Calculated properties

crystal & space group & system & method & remark & result \\
\hline
In-Ga-Zn oxide (amorphous, 1:3:6 metal atomic ratio) & - & O atom (bonded to 1 Ga and 2 Zn; 2.40 Å from the defect) at an O vacancy holding two H (charge 0; as two H on metals; the missing O was bonded to 1 Ga and 3 Zn; nearest metals Ga at 1.6 Å, Zn at 2.1 Å, Zn at 2.2 Å, Zn at 2.7 Å and Zn at 3.4 Å) & r²SCAN & not checked against measurements; a learned potential made the glass; with the core hole its sign may differ & initial-state ΔBE(O 1s) vs. the O mean in the defect-free film -0.45 eV; initial-state oxygen 1s core-electron binding energy minus that of the same atom without the defect -0.10 eV \\
amorphous InGaZnO4 & - & Ga atom (with a share of the trapped electrons; neighbours O at 1.88, 1.95 and 2.03 Å; nearest metal Zn at 2.51 Å; 1.62 Å from the defect) at an O vacancy with one H 2.1 Å away (charge -1; as H on metal; the missing O was bonded to 1 Ga and 2 Zn; the metals nearest to the vacant site are Zn at 1.4 Å, Ga at 1.6 Å, Zn at 2.8 Å, Zn at 3.4 Å and Zn at 3.6 Å) & LAK on r²SCAN geometries & such values missed their lab check; a learned potential made the glass; metals trap two of the electrons, and in HSE06 such forms are almost never as stable as charge +1 & quadrupole interaction constant C_Q of the ⁷¹Ga nucleus -33.3 MHz; quadrupolar asymmetry parameter η_Q 0.42 \\
rhombohedral TiBaO3 & - & Pt incorporated on the Ti sublattice (Pt_Ti) & HSE & - & shortest Pt–O bond length, q = +4 1.88 Å; displacement of Pt from the lattice site in charge state +4 0.18 Å; shortest Pt–O bond length, q = +2 1.88 Å; displacement of Pt from the lattice site in charge state +2 0.20 Å; shortest Pt–O bond length, q = +1 1.94 Å; displacement of Pt from the lattice site in charge state +1 0.19 Å \\
HMe-amd on Co/Si-terminated CoSi2(110) & - & HMe-amd: N,N'-dimethylacetamidine & rev-vdW-DF2 & - & d_min(N–Si), adsorbate N to surface Si 1.77 Å; d_min(C–Si), adsorbate C to surface Si 1.94 Å; d_min(N–Co), adsorbate N to surface Co 2.10 Å; maximum C-N bond length within the adsorbate 1.56 Å; intra-adsorbate C–C bond length 1.52 Å \\
one Ta atom on free-standing pristine monolayer 1H-WSe2, at 4% biaxial tension & - & - & HSE06+rVV10 on r²SCAN+rVV10 geometries & not checked against measurements; may not be converged & permeation barrier across the sheet, referenced to the lowest-energy site 5.10 eV \\
θ-Al2O3 & - & Sb at an interstitial site (Sb_i), lowest-energy state along the hop path & r²SCAN & not checked against measurements & relaxation volume of the defect with charge -1, electron chemical potential at the VBM 30.5 Å3; charge-state -1 relaxation volume, Fermi level pinned to the conduction band edge 23.3 Å3 \\
single S atom adsorbed on monolayer WS2 & - & - & r²SCAN+rVV10 & this method missed its lab check on barriers; assumes that the spin changes freely along the path & ΔE_hop, easy direction 1.526 eV \\
β-Si3N4(0001) (6.0 NH2/nm², 6.0 NH/nm²) & - & C atom (in a molecule with no bond to the surface; bonded to 2 H, N and C) of intact adsorbed (3-aminopropyl)triethoxysilane, surface coverage 0.67 nm⁻² & r²SCAN ΔSCF on r²SCAN+rVV10 geometries & not checked against measurements & core-level C 1s binding-energy shift (relative to C bonded to 2 H, N and C in gaseous APTES) -0.97 eV; initial-state part of the C 1s shift (relative to C bonded to 2 H, N and C in gaseous APTES) -0.07 eV; final-state (screening) part of the C 1s shift (relative to C bonded to 2 H, N and C in gaseous APTES) -0.90 eV \\
otherwise H-covered Ge(001)-2×1 & - & reaction BCl2* + H* → BCl* + HCl(g) (elimination from an adsorbed fragment; the group's Cl leaves with the other site's H, and its B atom bonds to that site) at the two atoms of one dimer (Ge-BCl2 and Ge-H), 2.56 nm² cell & r²SCAN+rVV10 & other bonds change too & B–Ge distance for the bond formed in the reaction, in the product 2.01 Å \\
In-Ga-Zn oxide (amorphous, 1:4:1 metal atomic ratio) & - & Ga atom (bonded to 4 O; 3.55 Å from the defect) at an O vacancy (charge 0; the missing O was bonded to 1 In, 2 Ga and 1 Zn; nearest metals Ga at 1.5 Å, Zn at 1.7 Å, Ga at 2.3 Å, In at 2.3 Å and Ga at 3.5 Å) & r²SCAN & not checked against measurements; a learned potential made the glass; with the core hole its sign may differ & initial-state ΔBE(Ga 1s) vs. the Ga mean in the defect-free film -0.35 eV; initial-state gallium 1s core-electron binding energy minus that of the same atom without the defect -0.01 eV \\
InAl3P4 & P-43m & interstitial C, an ordered alloy, with the pure elements as reservoirs & r²SCAN with HSE06 band edges & a lower state may be missing; not checked against measurements & defect formation energy E^f for a mid-gap Fermi level 4.12 eV; favored charge state for the Fermi level at the gap center 1 e \\
4H-SiC(000-1), with one H on each top C atom, after adsorbing 24.4 O per nm² & - & removal of one surface atom as CO2(g), 0.98 nm² cell & HSE06//r²SCAN+rVV10 & not checked against measurements; a rebuilt layer, which a real surface needn't reach; an upper bound; on the hexagonally stacked one of this polytype's two terraces & energy of removal at the most favourable site found, using surface ligands where any are needed 5.06 eV \\